| Compound | Symmetry | System | Method | Remark | Result |
|---|---|---|---|---|---|
| OsAl | Pm-3m | dissolved Ta, rich limits set by the pure elements or spontaneous vacancies, ignoring other compounds | DFT-r2SCAN | this method missed its lab check | equilibrium activation energy for diffusion by the Al vacancy mechanism, relative to its most stable site (Os-rich limit) 7.44 eV; activation energy for Al-vacancy-mediated diffusion at equilibrium under Al-rich conditions, referenced to the most stable site 8.33 eV |
| amorphous In-Ga-Zn oxide (In:Ga:Zn = 5:1:6) | - | Zn atom (bonded to 4 O; 3.97 Å from the defect) at interstitial H (charge -1; as a hydroxyl; nearest metals Zn at 2.3 Å, Zn at 2.4 Å, Zn at 2.5 Å, In at 2.9 Å and Zn at 2.9 Å) | LAK on r2SCAN geometries | such values missed their lab check; a learned potential made the glass; it may ionize in a larger cell; metals trap two of the electrons, and in HSE06 such forms are almost never as stable as charge +1; includes a lasting rearrangement of the glass | ⁶⁷Zn quadrupole coupling C_Q (eQV_zz/h) 19.6 MHz |